Simulation summary

With HSE, we obtain for a vacancy–Y defect pair (V_{N}–Y_{Al}) in AlN (charge -2, spin 1/2, about Cs symmetry, nucleus: Al with 4 N at 1.86 to 1.90 Å, 5.3 Å from the atom with the most spin, mean of 2 alike) (remark: the isotropic part lacks core polarization) a ²⁷Al isotropic hyperfine coupling constant of 36.1 MHz and an axial part b of the aluminum-27 hyperfine interaction (A∥ = A_iso + 2b) of 2.13 MHz.